1. IrSi(101) covered by hexagonal Co(0001): r2SCAN+rVV10 W_sep 4.16 J/m2, minimum distance across the interface d_min 2.18 angstrom, contact potential difference Φ(Co) − Φ(IrSi) -0.24 eV
2. AuBr(001) covered by AgInSe₂(101): r2SCAN+rVV10 W_sep 0.17 J/m2, minimum distance across the interface d_min 3.29 angstrom, potential step due to the interface dipole 0.11 eV
3. AlGaAs₂(001) with a NbGe₂ overlayer: r2SCAN interfacial energy 1.16 J/m2
4. Fm-3m Ni(111) on P63/mmc Hf(0001): r2SCAN+rVV10 W_sep 5.21 J/m2, minimum distance across the interface d_min 2.40 angstrom, contact potential difference Φ(Ni) − Φ(Hf) 0.45 eV
5. ZrGe on diamond(001): r2SCAN interfacial energy 2.93 J/m2
6. AlTaO₄(010) covered by Nd(0001): r2SCAN+rVV10 minimum distance across the interface d_min 2.43 angstrom, potential step due to the interface dipole 0.28 eV
7. monolayer MoSe2 on Nb(110): r2SCAN+rVV10 with HSE06 band edges (remark: this method failed a lab check: a barrier's change between two contacts, against spectra) Schottky barrier to the conduction band 0.76 eV, Schottky barrier to the valence band 1.045 eV
8. P63/mmc Hf(0001) on I4/mmm Ba4Sb2O(001): r2SCAN+rVV10 minimum distance across the interface d_min 2.97 angstrom, potential step due to the interface dipole 2.25 eV
9. Lu(0001)/monoclinic ZrO₂(110) stack: r2SCAN+rVV10 with HSE06 band edges (remark: this method failed a lab check: a barrier's change between two metals on one substrate) Schottky barrier to the conduction band 0.63 eV, Schottky barrier to the valence band 4.58 eV
10. Cl as an interstitial at the interface of Si0.75Ge0.25 on Si(110), 1.19×10¹⁴ per cm²: r2SCAN (remark: the alloy is an ordered stand-in) energy change on moving the impurity from bulk silicon to the interface -0.10 eV, interface segregation energy with respect to a bulk-like site in Si₀.₇₅Ge₀.₂₅ -0.02 eV, partitioning energy (bulk Si₀.₇₅Ge₀.₂₅ minus bulk Si) -0.08 eV
11. MgGeN₂(010) covered by VRh₃(100): r2SCAN+rVV10 (remark: this method failed a lab check: work of separation) W_sep 3.61 J/m2
12. GeI₂ bilayer: r2SCAN+rVV10 work of separation W_sep 0.207 J/m2, k_s 9.0 GPa/nm, interlayer gap measured between outermost atom centers 3.418 angstrom
13. a-Be₀.₉Ga₀.₁O₁.₀₅ on GaN: r2SCAN with hybrid band edges (remark: a learned potential made the glass) band offset VBM(GaN) − VBM(Be₀.₉Ga₀.₁O₁.₀₅) 1.811 eV
14. (010)-oriented TiSi contact on (110)-oriented silicon, with nitrogen substituted for silicon at the interface, at a coverage of 1.59 × 10¹⁴ atoms cm⁻²: r2SCAN (remark: another sort of site lies lower; a nearly equal site gives another shift; an idealized interface; this method failed its lab check) change in electron barrier height upon doping 0.37 eV
15. ZnO(0001) with a Pd₂As overlayer: r2SCAN with HSE06 band edges (remark: this method failed its lab check) Schottky barrier to the conduction band -0.05 eV, Schottky barrier to the valence band 2.55 eV
16. GaP(100)/Sb₂Se₃(100) heterojunction: r2SCAN+rVV10 with HSE06 band edges band offset VBM(GaP) − VBM(Sb₂Se₃) -0.41 eV, band offset CBM(GaP) − CBM(Sb₂Se₃) 0.46 eV
17. HgCdTe₂(100) [zincblende (110)] covered by CeO₂(110): r2SCAN+rVV10 W_sep 0.51 J/m2, minimum distance across the interface d_min 2.22 angstrom, potential step due to the interface dipole -1.75 eV
18. a-Pr₀.₆Al₀.₄O₁.₅ on GaN: r2SCAN (remark: a learned potential made the glass) dielectric film density 5.242 g/cm3, optical dielectric constant of the insulator 3.567
19. Bi(0001) on Li2O(111) (antifluorite structure): r2SCAN+rVV10 (remark: this method failed a lab check: a work of adhesion's change between two substrates) W_sep 0.29 J/m2, effective work of adhesion min(W_sep, 2γ_metal) 0.29 J/m2, wetting angle θ 94 deg
20. largely disordered Pb₃Al deposited on a-ZrO₂, interfacial oxygen 7 nm⁻²: r2SCAN with HSE06 band edges (remark: a learned potential made the glass; doubtful) Schottky barrier to the valence band 3.363 eV
21. interface of In₀.₆₈₇₅Ga₀.₃₁₂₅As with AlAs₀.₅₆₂₅Sb₀.₄₃₇₅, pseudomorphic on InP(001): HSE06 with spin–orbit coupling band offset CBM(AlAs₀.₅₆₂₅Sb₀.₄₃₇₅) − CBM(In₀.₆₈₇₅Ga₀.₃₁₂₅As) 0.948 eV, band offset VBM(In₀.₆₈₇₅Ga₀.₃₁₂₅As) − VBM(AlAs₀.₅₆₂₅Sb₀.₄₃₇₅) 0.127 eV, calculated band gap E_g of In₀.₆₈₇₅Ga₀.₃₁₂₅As 0.477 eV, calculated band gap E_g of AlAs₀.₅₆₂₅Sb₀.₄₃₇₅ 1.553 eV
22. TaS2 on SiGe(001): r2SCAN interfacial energy 0.49 J/m2
23. CuAlO₂(011̄2) with an Au(111) overlayer: r2SCAN+rVV10 interface spacing 2.40 angstrom
24. a-Hf₀.₆La₀.₄O₁.₈ on Ge: r2SCAN (remark: a learned potential made the glass; this method failed its lab check) dielectric film density 7.774 g/cm3, optical dielectric constant of the insulator 4.109